Calculated properties

crystal & system & theory & result \\
\hline
gaseous ZrCl3(OiPr)⁺ & doublet, cation of: trichloro(isopropoxo)zirconium & ωB97X-D3(BJ) & distance between the central Zr atom and a coordinating Cl atom 2.283 Å; R_Zr–O 2.077 Å; min ∠Cl-Zr-Cl 112 deg; widest angle at zirconium between two Zr–Cl bonds 114 deg; minimum Cl-Zr-O angle 101 deg; widest angle at zirconium between Zr–Cl and Zr–O bonds 110 deg \\
gaseous ZrClBr2 & name: dibromochlorozirconium & ωB97X-D3(BJ) & R_Zr–Cl 2.326 Å; distance between the central Zr atom and a coordinating Br atom 2.472 Å; bromine–zirconium–bromine angle 120 deg; Br-Zr-Cl bond angle 120 deg \\
bimolecular gas-phase exchange ZrCl4 + AlI3 → ZrCl3I + AlClI2 & - & ωB97X-D3(BJ) & length of the first reactant's zirconium–chlorine bond undergoing reaction 2.31 Å; Mayer bond order (MBO) of the reactive Zr–Cl bond in the first reactant 1.12; Zr partial charge in the first reactant (Hirshfeld scheme) 0.63 e; Al–I bond length (reacting bond, second reactant) 2.43 Å; Mayer bond order (MBO) of the reactive Al–I bond in the second reactant 1.29; Hirshfeld partial charge on the Al atom of the second reactant 0.35 e \\
gaseous ZrCl(OMe)3⁺ & doublet, cation of: chlorotrimethoxozirconium & ωB97X-D3(BJ) & R_Zr–Cl 2.332 Å; shortest Zr–O bond length (central atom to ligand) 1.868 Å; maximum centre-to-ligand Zr–O distance 2.214 Å; minimum Cl-Zr-O angle 101 deg; widest angle at zirconium between Zr–Cl and Zr–O bonds 114 deg; min ∠O-Zr-O 106 deg \\
gaseous ZrCl2(NH2)2⁺ & doublet, cation of: diamidodichlorozirconium & ωB97X-D3(BJ) & distance between the central Zr atom and a coordinating Cl atom 2.294 Å; shortest Zr–N bond length (central atom to ligand) 2.071 Å; maximum centre-to-ligand Zr–N distance 2.084 Å; chlorine–zirconium–chlorine angle 124 deg; Cl-Zr-N bond angle 111 deg; nitrogen–zirconium–nitrogen angle 81 deg \\